crystal, case, functional, remark, result
Al_Ti substitutional defect in amorphous TiSi, mean of the per-site values, RPBE on r2SCAN geometries, not checked against measurements; a learned potential made the glass, energy of substitution with Al and Ti chemical potentials taken from the bulk elements 1.08 eV
Cu substituting for one Ni atom 2.0 Å beneath the (111) surface of ferromagnetic Ni, -, rev-vdW-DF2, this method missed its lab check on pure metals, "Cu-for-Ni substitutional energy E_subst (reference states: pure solid Cu, pure ferromagnetic solid Ni) 0.16 eV; seg. energy (ref. like site at depth 4.0 Å, negative favors this site) -0.03 eV"
B on Ru's site in amorphous Ru50Ta50, mean over sites, PBEsol on r2SCAN geometries, not checked against measurements; a learned potential made the glass; only 2 sites gave a value, energy of substitution with B and Ru chemical potentials taken from the bulk elements 0.17 eV
Ag substituting for one Nb atom at a depth of 0.7 Å in Si-terminated NbSi2(10-12), -, rev-vdW-DF2, this method missed its lab check on pure metals; a host atom moved far off its site, "energy to replace one niobium atom with silver using the elemental solids as reservoirs 1.83 eV; seg. energy (ref. like site at depth 4.1 Å, negative favors this site) -1.68 eV"
"Ru_Al in Al3Ti(110) (Al termination, depth 5.4 Å)", -, BEEF-vdW on rescaled rev-vdW-DF2 geometries, the same calculation in rev-vdW-DF2 missed its lab check on pure metals, energy to replace one aluminum atom with ruthenium using the elemental solids as reservoirs 0.30 eV
Ir(111) with one Ir atom 4.4 Å below the surface replaced by Ge, -, BEEF-vdW on rescaled rev-vdW-DF2 geometries, the same calculation in rev-vdW-DF2 missed its lab check on pure metals, energy to replace one iridium atom with germanium using the elemental solids as reservoirs 0.57 eV
B in place of one Ru atom 4.2 Å below the Ru(0001) surface, -, r2SCAN+rVV10 on rescaled rev-vdW-DF2 geometries, the same calculation in rev-vdW-DF2 missed its lab check on pure metals, formation energy of substitutional B at the Ru site relative to BH3(g) − 3/2 H2(g) and Ru(s) 1.09 eV
In in place of one Co atom 0.1 Å below the Co/Si-terminated CoSi(100) surface, In relaxes off the site, r2SCAN+rVV10 on rescaled rev-vdW-DF2 geometries, the same calculation in rev-vdW-DF2 missed its lab check on pure metals; the slab may have a lower magnetic state; the clean slab may be magnetic, formation energy of substitutional In on the Co site relative to InH3(g) − 3/2 H2(g) and ferromagnetic Co(s) -1.70 eV
Rh(100) with one Rh atom 1.8 Å below the surface replaced by Ag, -, rev-vdW-DF2, this method missed its lab check on pure metals, "energy to replace one rhodium atom with silver using the elemental solids as reservoirs 1.21 eV; seg. energy (ref. like site at depth 3.7 Å, negative favors this site) 0.13 eV"
Si_W substitutional defect in amorphous W2C, mean of the per-site values, RPBE on r2SCAN geometries, not checked against measurements; a learned potential made the glass, energy of substitution with Si and W chemical potentials taken from the bulk elements 0.52 eV
Mo(111) with one Mo atom 0.7 Å below the surface replaced by W, -, r2SCAN+rVV10 on rescaled rev-vdW-DF2 geometries, the same calculation in rev-vdW-DF2 missed its lab check on pure metals, "energy to replace one molybdenum atom with tungsten using the elemental solids as reservoirs 0.13 eV; seg. energy (ref. like site at depth 5.2 Å, negative favors this site) 0.11 eV"
W_Cu defect 3.5 Å beneath the Al-terminated (001) surface of θ-CuAl2, -, rev-vdW-DF2, this method missed its lab check on pure metals, energy to replace one copper atom with tungsten using the elemental solids as reservoirs 1.96 eV
one S atom filling a single Mo vacancy 3.1 Å beneath the Si-terminated (112) facet of tetragonal-phase MoSi2, sulfur relaxes away from the ideal site, rev-vdW-DF2, this method missed its lab check on pure metals, "ΔE for host + H2S(g) → host with S replacing one Mo + H2(g) + Mo(s) 3.65 eV; seg. energy (ref. like site at depth 5.0 Å, negative favors this site) -0.80 eV"
In_W substitutional defect in amorphous W2N, mean of the per-site values, PBEsol on r2SCAN geometries, not checked against measurements; a learned potential made the glass, energy of substitution with In and W chemical potentials taken from the bulk elements 1.08 eV
Mo in place of one Si atom 5.4 Å below the Si-terminated C49-TiSi2(021) surface, axes a < c < b, BEEF-vdW on rescaled rev-vdW-DF2 geometries, the same calculation in rev-vdW-DF2 missed its lab check on pure metals; the real surface would probably be partly covered by its own adatoms, energy to replace one silicon atom with molybdenum using the elemental solids as reservoirs 1.46 eV
P in place of one Al atom in the top plane of the Al/Ni-terminated NiAl(110) surface, -, BEEF-vdW on rescaled rev-vdW-DF2 geometries, the same calculation in rev-vdW-DF2 missed its lab check on pure metals, "formation energy of substitutional P at the Al site relative to PH3(g) − 3/2 H2(g) and Al(s) 0.03 eV; seg. energy (ref. like site at depth 4.2 Å, negative favors this site) -1.04 eV"
"Pd_Al in RuAl(100) (Al termination, depth 5.8 Å)", -, rev-vdW-DF2, this method missed its lab check on pure metals, energy to replace one aluminum atom with palladium using the elemental solids as reservoirs 2.25 eV
substitutional Zr at the Ni site 1.7 Å below the Ni/Si-terminated NiSi(111) surface, "lattice parameters b < a < c, Zr moves off the lattice site on relaxation", r2SCAN+rVV10 on rescaled rev-vdW-DF2 geometries, "the same calculation in rev-vdW-DF2 missed its lab check on pure metals; a whole plane shifted sideways, so it may depend on the slab's size; metastable, as a structure with a displaced host atom lies lower", "Zr-for-Ni substitutional energy E_subst (reference states: pure solid Zr, pure ferromagnetic solid Ni) 0.63 eV"
Ru in place of one Ti atom 4.5 Å below the Ti(0001) surface, -, RPBE on rescaled rev-vdW-DF2 geometries, "the same calculation in rev-vdW-DF2 missed its lab check on pure metals; magnetic, but relaxed without spin", energy to replace one titanium atom with ruthenium using the elemental solids as reservoirs -0.44 eV
Br replacing one Rh atom at a depth of 0.5 Å in Si-terminated RhSi(011) (MnP structure), "lattice parameters b < a < c, Br moves off the lattice site on relaxation", rev-vdW-DF2, "this method missed its lab check on pure metals; metastable, as the impurity lies lower away from the site", "substitution energy of Br for Rh (Br referenced to gas-phase HBr minus ½ H2, Rh to solid Rh) 0.74 eV"
one I atom filling a single W vacancy 5.1 Å beneath the Si-terminated (112) facet of tetragonal-phase WSi2, -, RPBE on rescaled rev-vdW-DF2 geometries, "the same calculation in rev-vdW-DF2 missed its lab check on pure metals; metastable, as a structure with a displaced host atom lies lower", "substitution energy of I for W (I referenced to gas-phase HI minus ½ H2, W to solid W) 7.75 eV"
substitutional F at the Al site 2.2 Å below the Al/Ir-terminated IrAl(110) surface, -, r2SCAN+rVV10 on rescaled rev-vdW-DF2 geometries, "the same calculation in rev-vdW-DF2 missed its lab check on pure metals; metastable, as the impurity lies over 1 eV lower away from the site", "substitution energy of F for Al (F referenced to gas-phase HF minus ½ H2, Al to solid Al) 6.07 eV; seg. energy (ref. like site at depth 4.4 Å, negative favors this site) -0.12 eV"
substitutional F at the Ti site 0.2 Å below the Si/Ti-terminated Ti5Si3(0001) surface, fluorine relaxes away from the ideal site, r2SCAN+rVV10 on rescaled rev-vdW-DF2 geometries, the same calculation in rev-vdW-DF2 missed its lab check on pure metals; the slab may have a lower magnetic state, "substitution energy of F for Ti (F referenced to gas-phase HF minus ½ H2, Ti to solid Ti) -0.61 eV; seg. energy (ref. like site at depth 5.1 Å, negative favors this site) -2.10 eV"
F in place of one Al atom in the top plane of the Al/Co-terminated CoAl(110) surface, F relaxes off the site, r2SCAN+rVV10 on rescaled rev-vdW-DF2 geometries, the same calculation in rev-vdW-DF2 missed its lab check on pure metals; the slab may have a lower magnetic state, "substitution energy of F for Al (F referenced to gas-phase HF minus ½ H2, Al to solid Al) 1.96 eV; seg. energy (ref. like site at depth 4.1 Å, negative favors this site) -3.76 eV"
substitutional Mo at the Si site 1.9 Å below the Co/Si-terminated CoSi2(110) surface, -, BEEF-vdW on rescaled rev-vdW-DF2 geometries, the same calculation in rev-vdW-DF2 missed its lab check on pure metals, "energy to replace one silicon atom with molybdenum using the elemental solids as reservoirs 0.64 eV; seg. energy (ref. like site at depth 3.8 Å, negative favors this site) -0.14 eV"
Si-terminated TaSi2(10-12) slab with one In atom substituted for Si in its uppermost atomic plane, -, BEEF-vdW on rescaled rev-vdW-DF2 geometries, the same calculation in rev-vdW-DF2 missed its lab check on pure metals, "formation energy of substitutional In at the Si site relative to InH3(g) − 3/2 H2(g) and Si(s) -1.51 eV; seg. energy (ref. like site at depth 4.2 Å, negative favors this site) -1.70 eV"
Ge in place of one N atom 2.4 Å below the N-terminated ε-TaN(10-11) surface, -, r2SCAN+rVV10 on rescaled rev-vdW-DF2 geometries, the same calculation in rev-vdW-DF2 missed its lab check on pure metals, "substitution energy (Ge taken from solid Ge, N returned to gaseous NH3 minus 3/2 H2) 6.14 eV; seg. energy (ref. like site at depth 4.8 Å, negative favors this site) -0.41 eV"
substitutional In at the Al site 4.9 Å below the Al/Sc-terminated Al3Sc(111) surface, -, r2SCAN+rVV10 on rescaled rev-vdW-DF2 geometries, the same calculation in rev-vdW-DF2 missed its lab check on pure metals, formation energy of substitutional In at the Al site relative to InH3(g) − 3/2 H2(g) and Al(s) -1.72 eV
Au_Ti substitutional defect in amorphous Ti42C17N41, mean of the per-site values, PBEsol on r2SCAN geometries, not checked against measurements; a learned potential made the glass, energy of substitution with Au and Ti chemical potentials taken from the bulk elements 5.36 eV
one I dopant at a first-layer W lattice site of the W(110) slab, iodine relaxes away from the ideal site, RPBE on rescaled rev-vdW-DF2 geometries, the same calculation in rev-vdW-DF2 missed its lab check on pure metals, "substitution energy of I for W (I referenced to gas-phase HI minus ½ H2, W to solid W) -0.68 eV; seg. energy (ref. like site at depth 4.4 Å, negative favors this site) -6.05 eV"
Pt(111) with one Pt atom 2.3 Å below the surface replaced by Al, -, BEEF-vdW on rescaled rev-vdW-DF2 geometries, the same calculation in rev-vdW-DF2 missed its lab check on pure metals, "energy to replace one platinum atom with aluminum using the elemental solids as reservoirs -2.91 eV; seg. energy (ref. like site at depth 4.6 Å, negative favors this site) -0.12 eV"
Cu_Ru defect 4.2 Å beneath the CsCl-type RuSi(110) surface with mixed Ru/Si termination, -, r2SCAN+rVV10 on rescaled rev-vdW-DF2 geometries, the same calculation in rev-vdW-DF2 missed its lab check on pure metals, energy to replace one ruthenium atom with copper using the elemental solids as reservoirs 2.49 eV